Q: What does DFT-r2SCAN give for cubic Zr$_4$Co$_7$Ge$_6$ (#229)?
A: The blueshift of the highest-frequency Raman-active mode under 1% linear compression is 15.4 1/cm.